Simulation summary

Calculations on the (012) surface of Cs2CaSiO4 (Pca21) with r2SCAN meta-GGA yield a surface energy of 0.51 J/m2.